Compound & Symmetry & System & Theory & Calculated smallest direct gap [eV] \\
\hline
tetragonal Cd1 O2 Sn1 & #99 & at 3 GPa & HSE06@PBE & 1.411 \\
MgIn2Se4 & I-42d & - & PBE0@PBE & 2.429 \\